DD-PBE0 on HSE06 geometries run on h-boron nitride (P63/mmc, no. 194), silicon-carbon pair (Si_{B}–C_{B}), at the measured lattice, charge +1, spin 1/2, about C1 symmetry, nucleus: B with 3 N at 1.43 to 1.46 Å, 2.64 Å from the atom with the most spin finished: a_iso(¹¹B) = -1.77 MHz, ¹¹B anisotropic hyperfine constant b (A∥ = a + 2b) = -0.67 MHz, nuclear quadrupole coupling constant of ¹¹B = 3.69 MHz, integrated spin magnetization in the atom's Voronoi volume = 0.006 electrons